RPBE//rev-vdW-DF2 run on reaction Ir(C2H4)2(acac)(g) + N2H4(g) → Ir(s) + 5/2 C2H4(g) + 2 HCN(g) + 2 CO(g) + 7/2 H2(g), acac: acetylacetonate (remark: this method missed its lab check, putting depositions too far uphill) finished: ΔE_rxn (electronic) = 4.22 eV, free energy of reaction, ΔG_r, at 200 °C and a partial pressure of 1 bar for each gas = -2.54 eV, free energy of reaction, ΔG_r, at 300 °C and a partial pressure of 1 bar for each gas = -3.70 eV, free energy of reaction, ΔG_r, at 400 °C and a partial pressure of 1 bar for each gas = -4.86 eV
RPBE//rev-vdW-DF2 run on MoF5(g) + 13/2 Si2Cl6(g) → MoSi2(s) + 39/4 SiCl4(g) + 5/4 SiF4(g) (remark: this method missed its lab check, putting depositions too far uphill) finished: ΔE_rxn (electronic) = -7.25 eV, free energy of reaction, ΔG_r, at 200 °C and a partial pressure of 1 bar for each gas = -8.81 eV, free energy of reaction, ΔG_r, at 300 °C and a partial pressure of 1 bar for each gas = -9.09 eV, free energy of reaction, ΔG_r, at 400 °C and a partial pressure of 1 bar for each gas = -9.35 eV
r²SCAN+rVV10//rev-vdW-DF2 run on reaction Ru(cymene)(tmm)(g) + 14 HCHO(g) → Ru(s) + 7 C2H2(g) + 14 CO(g) + 17 H2(g), cymene: p-cymene, tmm: trimethylenemethane (remark: this method missed its lab check, putting depositions too far uphill) finished: ΔE_rxn (electronic) = 24.74 eV, free energy of reaction, ΔG_r, at 200 °C and a partial pressure of 1 bar for each gas = 6.04 eV, free energy of reaction, ΔG_r, at 300 °C and a partial pressure of 1 bar for each gas = 2.91 eV, free energy of reaction, ΔG_r, at 400 °C and a partial pressure of 1 bar for each gas = -0.26 eV
RPBE//rev-vdW-DF2 run on the reaction Rh(CH2CHCHCH2)Cp(g) + 15/2 H2(g) → Rh(s) + CH2CHCHCH2(g) + 5 CH4(g) (remark: this method missed its lab check, putting depositions too far uphill) finished: ΔE_rxn (electronic) = -6.71 eV, free energy of reaction, ΔG_r, at 200 °C and a partial pressure of 1 bar for each gas = -4.58 eV, free energy of reaction, ΔG_r, at 300 °C and a partial pressure of 1 bar for each gas = -4.38 eV, free energy of reaction, ΔG_r, at 400 °C and a partial pressure of 1 bar for each gas = -4.14 eV
optB88-vdW//rev-vdW-DF2 run on net reaction W(CH3)6(gas) + 6 O2(gas) → W(solid) + 6 CO2(gas) + 9 H2(gas) (remark: this method missed its lab check, putting depositions too far uphill) finished: ΔE_rxn (electronic) = -24.39 eV, free energy of reaction, ΔG_r, at 200 °C and a partial pressure of 1 bar for each gas = -29.88 eV, free energy of reaction, ΔG_r, at 300 °C and a partial pressure of 1 bar for each gas = -30.75 eV, free energy of reaction, ΔG_r, at 400 °C and a partial pressure of 1 bar for each gas = -31.65 eV
optB88-vdW//rev-vdW-DF2 run on reaction Pt(MeCp)(CH3)3(g) + 26 H2O2(g) → Pt(s) + 9 CO2(g) + 34 H2O(g) (remark: this method missed its lab check, putting depositions too far uphill) finished: ΔE_rxn (electronic) = -81.18 eV, free energy of reaction, ΔG_r, at 200 °C and a partial pressure of 1 bar for each gas = -91.75 eV, free energy of reaction, ΔG_r, at 300 °C and a partial pressure of 1 bar for each gas = -93.85 eV, free energy of reaction, ΔG_r, at 400 °C and a partial pressure of 1 bar for each gas = -95.89 eV
r²SCAN+rVV10//rev-vdW-DF2 run on reaction 5 MoO2Cl2(g) + 18 SiH3N(CH3)2(g) → Mo5Si3(s) + 18 HN(CH3)2(g) + 5 SiCl2(g) + 10 SiO(g) + 18 H2(g) (remark: this method missed its lab check, putting depositions too far uphill) finished: ΔE_rxn (electronic) = 20.38 eV, free energy of reaction, ΔG_r, at 200 °C and a partial pressure of 1 bar for each gas = 3.28 eV, free energy of reaction, ΔG_r, at 300 °C and a partial pressure of 1 bar for each gas = -0.25 eV, free energy of reaction, ΔG_r, at 400 °C and a partial pressure of 1 bar for each gas = -3.75 eV
RPBE//rev-vdW-DF2 run on reaction ZrCl4(g) + 2 SiCl4(g) + 6 H2(g) → ZrSi2(s) + 12 HCl(g) (remark: this method missed its lab check, putting depositions too far uphill) finished: ΔE_rxn (electronic) = 9.10 eV, free energy of reaction, ΔG_r, at 200 °C and a partial pressure of 1 bar for each gas = 6.89 eV, free energy of reaction, ΔG_r, at 300 °C and a partial pressure of 1 bar for each gas = 6.42 eV, free energy of reaction, ΔG_r, at 400 °C and a partial pressure of 1 bar for each gas = 5.96 eV
optB88-vdW//rev-vdW-DF2 run on reaction Co(iPr-dad)2(g) + 2/3 Si3H8(g) → CoSi2(s) + 2 iPr-dad(g) + 8/3 H2(g), iPr-dad: 1,4-diisopropyl-1,4-diazabutadiene (remark: this method missed its lab check, putting depositions too far uphill) finished: ΔE_rxn (electronic) = -0.86 eV, free energy of reaction, ΔG_r, at 200 °C and a partial pressure of 1 bar for each gas = -2.83 eV, free energy of reaction, ΔG_r, at 300 °C and a partial pressure of 1 bar for each gas = -3.21 eV, free energy of reaction, ΔG_r, at 400 °C and a partial pressure of 1 bar for each gas = -3.58 eV
RPBE//rev-vdW-DF2 run on reaction MoCp2Cl2(g) + 5 O2(g) → Mo(s) + Cl2(g) + 10 CO(g) + 5 H2(g) (remark: this method missed its lab check, putting depositions too far uphill) finished: ΔE_rxn (electronic) = -7.17 eV, free energy of reaction, ΔG_r, at 200 °C and a partial pressure of 1 bar for each gas = -15.69 eV, free energy of reaction, ΔG_r, at 300 °C and a partial pressure of 1 bar for each gas = -17.18 eV, free energy of reaction, ΔG_r, at 400 °C and a partial pressure of 1 bar for each gas = -18.67 eV
rev-vdW-DF2 run on the reaction Ni(EtCp)2(g) + 1/2 [Al(N(CH3)2)3]2(g) → NiAl(s) + 2 cyclo[C(CHCH3)CHCHCHCH](g) + 3/2 HN(CH3)2(g) + 3/2 CH3NCH2(g) + H2(g) (remark: this method missed its lab check, putting depositions too far uphill) finished: ΔE_rxn (electronic) = 3.59 eV, free energy of reaction, ΔG_r, at 200 °C and a partial pressure of 1 bar for each gas = -0.32 eV, free energy of reaction, ΔG_r, at 300 °C and a partial pressure of 1 bar for each gas = -1.04 eV, free energy of reaction, ΔG_r, at 400 °C and a partial pressure of 1 bar for each gas = -1.75 eV
optB88-vdW//rev-vdW-DF2 run on reaction Cu(hfac)2(g) + SiH4(g) → Cu(s) + SiH3OC(CF3)(CHC(CF3)(O))(g) + Hhfac(g), Hhfac: hexafluoroacetylacetone (enol), hfac: hexafluoroacetylacetonate (remark: this method missed its lab check, putting depositions too far uphill) finished: ΔE_rxn (electronic) = -1.18 eV, free energy of reaction, ΔG_r, at 200 °C and a partial pressure of 1 bar for each gas = -1.32 eV, free energy of reaction, ΔG_r, at 300 °C and a partial pressure of 1 bar for each gas = -1.37 eV, free energy of reaction, ΔG_r, at 400 °C and a partial pressure of 1 bar for each gas = -1.42 eV
RPBE//rev-vdW-DF2 run on reaction Ni2Al3(s) + Ni(EtCp)2(g) → 3 NiAl(s) + 19/2 C(s) + 9/2 CH4(g) (remark: this method missed its lab check, putting depositions too far uphill) finished: ΔE_rxn (electronic) = -5.67 eV, free energy of reaction, ΔG_r, at 200 °C and a partial pressure of 1 bar for each gas = -7.79 eV, free energy of reaction, ΔG_r, at 300 °C and a partial pressure of 1 bar for each gas = -8.18 eV, free energy of reaction, ΔG_r, at 400 °C and a partial pressure of 1 bar for each gas = -8.54 eV
RPBE//rev-vdW-DF2 run on the reaction Co(tmeda)Cl2(g) + HCHO(g) → Co(s) + CH3N(CH3)CHCHN(CH3)CH3(g) + CO(g) + H2(g) + 2 HCl(g), tmeda: tetramethylethylenediamine (remark: this method missed its lab check, putting depositions too far uphill) finished: ΔE_rxn (electronic) = 1.73 eV, free energy of reaction, ΔG_r, at 200 °C and a partial pressure of 1 bar for each gas = -0.71 eV, free energy of reaction, ΔG_r, at 300 °C and a partial pressure of 1 bar for each gas = -1.12 eV, free energy of reaction, ΔG_r, at 400 °C and a partial pressure of 1 bar for each gas = -1.53 eV
rev-vdW-DF2 run on reaction Cu(hfac)2(g) + 2 Al(CH3)3(g) + 21/2 H2(g) → CuAl(s) + Al(hfac)(CH3)2(g) + CH3CCH(g) + C2H4(g) + 4 CH4(g) + 2 H2O(g) + 6 HF(g), hfac: hexafluoroacetylacetonate (remark: this method missed its lab check, putting depositions too far uphill) finished: ΔE_rxn (electronic) = -8.66 eV, free energy of reaction, ΔG_r, at 200 °C and a partial pressure of 1 bar for each gas = -8.92 eV, free energy of reaction, ΔG_r, at 300 °C and a partial pressure of 1 bar for each gas = -9.27 eV, free energy of reaction, ΔG_r, at 400 °C and a partial pressure of 1 bar for each gas = -9.59 eV
optB88-vdW//rev-vdW-DF2 run on TiSi2 deposition via Ti(C6H6)2(g) + 2 SiH4(g) → TiSi2(s) + C6H6(g) + 3 C2H2(g) + 4 H2(g) (remark: this method missed its lab check, putting depositions too far uphill) finished: ΔE_rxn (electronic) = 5.36 eV, free energy of reaction, ΔG_r, at 200 °C and a partial pressure of 1 bar for each gas = 1.67 eV, free energy of reaction, ΔG_r, at 300 °C and a partial pressure of 1 bar for each gas = 0.98 eV, free energy of reaction, ΔG_r, at 400 °C and a partial pressure of 1 bar for each gas = 0.27 eV
r²SCAN+rVV10//rev-vdW-DF2 run on reaction Ni(acac)2(g) + 6 NH3(g) → Ni(s) + 6 HCN(g) + 4 CO(g) + 13 H2(g), acac: acetylacetonate (remark: this method missed its lab check, putting depositions too far uphill) finished: ΔE_rxn (electronic) = 21.38 eV, free energy of reaction, ΔG_r, at 200 °C and a partial pressure of 1 bar for each gas = 7.65 eV, free energy of reaction, ΔG_r, at 300 °C and a partial pressure of 1 bar for each gas = 5.46 eV, free energy of reaction, ΔG_r, at 400 °C and a partial pressure of 1 bar for each gas = 3.24 eV